Simulation summary

According to r2SCAN+rVV10, InSbTe [No. 62] has a ρ of 6.03 g cm⁻³, a signed distance to the hull of all other phases (positive above) of -5 meV per atom and a cohesive energy of the solid of 2.95 eV atom⁻¹. According to DFT-r2SCAN, rocksalt ZrN [No. 225] has a ρ(300 K) for 8 nm × 8 nm wire from r2SCAN of 20.8 μΩ cm. At the Boltzmann equation in the hybrid HSE06 level, La₃InTe₂ [No. 12] (temperature: 300) (remark: without scattering by electrons; metallic, and in good metals electrons carry most of the heat; the lattice part leaves out scattering by electrons, so may be too high) shows an average κ_L at 300 K (HSE06, BTE) of 10.93 W/(m·K), a smallest principal value of the lattice thermal conductivity tensor at 300 K (HSE06) of 9.13 W/(m·K) and a ratio of the largest to the smallest principal lattice thermal conductivity at 300 K calculated with the HSE06 hybrid functional of 1.36. According to r2SCAN+rVV10, Mg₂Sn₂As₃P [No. 5] has an atomic volume of 27 Å3/atom. At the DFT-r2SCAN level, Pd₆AlSe₂ [No. 107] shows a resistivity ρ at 300 K of 80 μΩ cm. At the ensemble Monte Carlo (on r2SCAN's valleys corrected by HSE06) level, AgCuCdSnS4 [I-4] (bands: hse06, direction: fastest, kelvin: 300, field: 47, length: 50) shows a peak electron drift velocity of 1.73 10⁷ cm/s, an electric field to reach 90% of the maximum electron drift velocity of 18 kV/cm, a field E_peak of maximum electron drift velocity of 25 kV/cm, a relative decrease in electron velocity between the peak-velocity field and twice that field of 24 %, an electron v_d (47 kV/cm) of 1.36 10⁷ cm/s and an ensemble-averaged electron energy at a field strength of 47 kV/cm of 0.517 eV. At the r2SCAN+rVV10 level, La₃AsO(211) [No. 221] (remark: perhaps lowered by a distortion) shows an E_surf of 0.8 J/m2. At the r2SCAN+rVV10 level, In4As3P [P-43m] shows a ρ of 5.41 g cm⁻³, a signed distance to the hull of all other phases (positive above) of 3 meV per atom and a cohesive energy of the solid of 3.26 eV atom⁻¹.